DFT results

An H atom (neighbours Zn at 1.84 Å (which has 3 O), In at 1.94 Å (5 O), Zn at 1.97 Å (3 O); nearest O at 2.73 and 2.74 Å) at an O vacancy holding two H (charge +2; as one H on metal and a hydroxyl; the missing O was bonded to 1 In and 3 Zn; nearest metals Zn at 1.9 Å, In at 1.9 Å, Zn at 2.0 Å, Zn at 3.1 Å and Zn at 3.2 Å) in a-InGaZnO4 (low density, 4.75 g/cc) was studied in r²SCAN (remark: such values missed their lab check, which had only other elements; a learned potential made the glass; the sign means little, as η is near 1), where its electric quadrupole coupling constant C_Q of the ²H nucleus equals 0.038 MHz and its η_Q equals 0.98.